Calculated properties

HSE predicts that the (101) facet of ZrO2 (P42/nmc, #137) (8.8 Å film) has an ionization potential of 7.77 eV.
HSE06@PBE predicts that the (10-10) surface of 4H-SiC (P63mc) (5.3 Å film, hydrogen-capped) has an ionization potential of 5.73 eV.
PBE+D4 predicts that the (110) surface of InN (F-43m) (7.1 Å film) has an ionization potential of 5.27 eV.
r²SCAN gives the (11-20) facet of Ga2CS (R3m, #160) (10.5 Å film) an ionization potential of 5.21 eV.